[r²SCAN] tetragonal NaCuO [#139]: density = 3.81 g/cm³, energy above competing phases = -50 meV/atom, cohesive energy = 3.71 eV/atom
[r²SCAN] chalcopyrite AgInS2 [#122]: density = 4.84 g/cm³, energy above competing phases = -31 meV/atom, cohesive energy = 3.37 eV/atom [expt.: density 5 g/cm³ (chalcopyrite, low-temperature form)]
[r2SCAN+U] monoclinic CsCr2F5 [#12]: density = 4.06 g/cm³, energy above competing phases = 55 meV/atom
[r2SCAN+rVV10] orthorhombic TlPaSe3 [#62]: density = 7.36 g/cm³, energy above competing phases = 15 meV/atom, cohesive energy = 4.66 eV/atom
[r2SCAN+rVV10] monoclinic Rb2Ti2O5 [#12]: density = 3.91 g/cm³, energy above competing phases = -2 meV/atom, cohesive energy = 5.81 eV/atom
[r²SCAN] K3OsN3 [Cmcm]: density = 3.82 g/cm³, energy above competing phases = -160 meV/atom, cohesive energy = 3.87 eV/atom
[PBE] Co2MnS6 [Pnnm]: density = 4.82 g/cm³, energy above competing phases = 6 meV/atom, cohesive energy = 4.03 eV/atom, states at Fermi level = 0.36 per eV per atom
[r²SCAN] RbIrTcF6 [F-43m]: density = 5.26 g/cm³, energy above competing phases = 445 meV/atom, cohesive energy = 4.06 eV/atom
[r²SCAN] tetragonal CaZrNi2Bi2 [#115]: density = 8.64 g/cm³, cohesive energy = 4.17 eV/atom
[r²SCAN] trigonal Na2Co2Al2O7 [#162]: density = 4.14 g/cm³, energy above competing phases = 85 meV/atom, cohesive energy = 5.14 eV/atom
[r2SCAN+rVV10] tetragonal MnCu [#129]: density = 7.73 g/cm³, cohesive energy = 3.86 eV/atom, states at Fermi level = 0.34 per eV per atom
[r²SCAN] tetragonal LiNiF4 [#109]: density = 3.88 g/cm³, energy above competing phases = 10 meV/atom, cohesive energy = 4.01 eV/atom
[r²SCAN] tetragonal Th2MnSi2 [#127]: density = 8.48 g/cm³, energy above competing phases = 90 meV/atom, cohesive energy = 5.46 eV/atom, states at Fermi level = 0.53 per eV per atom
[r²SCAN] tetragonal Hf2Ta3C4N [#139]: density = 13.92 g/cm³, cohesive energy = 8.14 eV/atom, states at Fermi level = 0.29 per eV per atom
[r²SCAN] Hf2AlC MAX phase [P63/mmc]: density = 9.94 g/cm³, energy above competing phases = 20 meV/atom, cohesive energy = 6.75 eV/atom, states at Fermi level = 0.27 per eV per atom [expt.: density 9.94 g/cm³ (theoretical density from lattice parameters)]
[r²SCAN] orthorhombic LiCeOs2B8 [#38]: density = 8.50 g/cm³, energy above competing phases = 73 meV/atom, cohesive energy = 6.30 eV/atom, states at Fermi level = 0.21 per eV per atom